Simulation summary

| Crystal | Symmetry | Functional | Result |
|---|---|---|---|
| monoclinic RhTe₄V | Cm, #8 | r2SCAN+rVV10 | n(Te 5p) per atom summed over filled states 4.2; centre of gravity of the occupied Te 5p states with respect to the Fermi energy -3.04 eV |
| CaZn2GaGe | Imm2 | r2SCAN meta-GGA | CIE L* 78; CIE 1976 a* coordinate -2; color parameter b* -7; C*_ab 7 |